Computed values

Compound & Case & Method & Remark & Enthalpy at 298 K with respect to the infinitely separated reactants [kJ/mol] \\
\hline
intermediate on the gas-phase potential energy surface for RhCl(CO)2 + SiH2Cl2 → Rh(SiHCl2)(CO)2 + HCl & singlet, with only the breaking Rh–Cl and forming Rh–Si bonds present among the reacting bonds & ωB97M-V//ωB97X-D3(BJ) & not checked against measurements & -96.1 \\
product complex of the gas-phase abstraction TaH3Cp2 + OH → TaH2Cp2 + H2O & spin multiplicity 2 & PW6B95-D3(BJ)//ωB97X-D3(BJ) & not checked against measurements; strong spin-orbit coupling is left out & -246.5 \\
reactant complex of the gas-phase ligand exchange WH2Cp2 + Al(CH3)3 → WH(CH3)Cp2 + AlH(CH3)2 & S = 0 & PBE0-D3(BJ)//ωB97X-D3(BJ) & not checked against measurements & -75.0 \\
product complex of the gas-phase ligand exchange Ti(N(CH3)2)4 + Al(CH3)3 → Ti(N(CH3)2)3(CH3) + Al(N(CH3)2)(CH3)2 & S = 0 & PBE0-D3(BJ)//ωB97X-D3(BJ) & not checked against measurements & -107.8 \\
the product complex of the gas-phase ligand exchange SiH2Cl2 + AlH3 → SiH3Cl + AlH2Cl & singlet & PW6B95-D3(BJ)//ωB97X-D3(BJ) & not checked against measurements & -108.4 \\
intermediate of the gas-phase silylation Rh(acac)(cod) + Si2H6 → Rh(SiH3)(cod) + SiH3OC(CH3)(CHC(CH3)(O)) & singlet, whose only reacting bonds are the old Rh-O and the new Rh-Si; acac: acetylacetonate, cod: 1,5-cyclooctadiene & r²SCAN-D4//ωB97X-D3(BJ) & not checked against measurements & -34.8 \\
post-reaction complex for the gas-phase ligand metathesis IrF6 + AlCl3 → IrClF5 + AlCl2F & quartet electronic state & ωB97M-V//ωB97X-D3(BJ) & not checked against measurements; strong spin-orbit coupling is left out & -185.5 \\
gas-phase adduct of Pt(CH2CHCH2)2 with HCOOH preceding protonolysis to Pt(CH2CHCH2)(HCOO) and CH3CHCH2 & S = 0 & PW6B95-D3(BJ)//ωB97X-D3(BJ) & not checked against measurements & -28.2 \\